DFT results

formula  symmetry  method  remark  formation energy [eV/atom]
Ti7VC4  R3m, No. 160  WC  doubtful: it includes the strain energy of another functional's geometry  -0.71
Pt2Ag7  P-62m, No. 189  LAK  doubtful: it includes the strain energy of another functional's geometry  0.04